Simulation summary

HSE06-D3(BJ)//r²SCAN+rVV10 with a ωB97M-V cluster correction predicts that the etch step (*O)3Si(OH) + HF(g) → (*O)2SiF(OH) + *OH (HF breaking the Si-O back bond) on amorphous SiO2 with a free OH density of 1.4 nm⁻² (Si center with Si-O distances of 1.62, 1.63, 1.65 and 1.66 Å before reaction, 1.66 Å bond cleaved, 1.45 nm² simulation cell) (remark: r2SCAN+rVV10 missed its lab check on barriers; one patch of a glass that a learned potential made; one site of one small amorphous model; the surface is metastable, as it has a lower form) has an E(TS) − E(adsorbed reactants) of 0.80 eV, a ΔE‡ measured from the separated reactants of 0.44 eV and a reverse activation energy of 2.37 eV.
r²SCAN+rVV10 gives the etch step F2(g) → F (on a further Si and a further Si) + F (on the site's neighbour Si), with the surface's Si-Si parted (the first reaction of F2 near the Si-Si back bond of (*Si)2(*SiF)SiF; biaxially strained by +2%) on (2×1) Si(100) with one fluorine atom chemisorbed on each atom of the surface dimers (simulation cell of 1.23 nm²) (remark: this method missed its lab check on barriers; another bond may react more easily; no saddle was found) a kinetic barrier from the starting point of the reaction pathway of 0.00 eV.